DFT results

With HSE12, we obtain for the Al2InPd8 (100) surface in #12 (thickness t = 6.4 Å) a theoretical energy band gap of 0.0 eV.